PBEsol + non-self-consistent spin-orbit coupling on rescaled r²SCAN geometries gives a freestanding NW (wire axis ∥ [001], D = 0.82 nm) of hafnium disilicide (HfSi2) [Cmcm, no. 63] (12-atom Hf4Si8 repeat unit, axial transport at 300 K) (remark: not checked against measurements; functionals differ widely on its moments) a ballistic-limit conductance (chemical potential shift Δμ = -0.2 eV) of 2.49 G₀, a ballistic-limit conductance (chemical potential shift Δμ = -0.1 eV) of 2.90 G₀, a ballistic-limit conductance (chemical potential shift Δμ = +0.1 eV) of 3.53 G₀ and a ballistic-limit conductance (chemical potential shift Δμ = +0.2 eV) of 4.32 G₀.

PBEsol on rescaled r²SCAN geometries predicts that a freestanding NW (wire axis ∥ [0001], D = 1.19 nm) of Ni2Al3 [P-3m1, no. 164] (40-atom Al24Ni16 repeat unit, axial transport at 300 K) (remark: not checked against measurements) has a ballistic-limit conductance (chemical potential shift Δμ = -0.2 eV) of 9.12 G₀, a ballistic-limit conductance (chemical potential shift Δμ = -0.1 eV) of 9.01 G₀, a ballistic-limit conductance (chemical potential shift Δμ = +0.1 eV) of 9.74 G₀ and a ballistic-limit conductance (chemical potential shift Δμ = +0.2 eV) of 9.23 G₀.

r²SCAN gives a freestanding NW (wire axis ∥ [100], D = 0.76 nm) of hafnium(III) nitride (HfN) [Fm-3m, no. 225] (18-atom Hf9N9 repeat unit, axial transport at 300 K) (remark: not checked against measurements) a ballistic-limit conductance (chemical potential shift Δμ = -0.2 eV) of 5.04 G₀, a ballistic-limit conductance (chemical potential shift Δμ = -0.1 eV) of 5.67 G₀, a ballistic-limit conductance (chemical potential shift Δμ = +0.1 eV) of 7.59 G₀ and a ballistic-limit conductance (chemical potential shift Δμ = +0.2 eV) of 9.55 G₀.

r²SCAN gives a free-standing 0.94 nm diameter [100] nanowire of PtAl2 [Fm-3m] (24 atoms per repeat, as Al16Pt8, 300 K, current along the wire) (remark: not checked against measurements) a ballistic Landauer conductance of 5.19 G₀, a ballistic conductance per unit cross-sectional area of 0.577 ×10¹⁵ S/m², an area-normalized ballistic conductance relative to bulk of 0.627 and a (σ/τ)/(σ/τ)_bulk at equal constant τ of 0.427.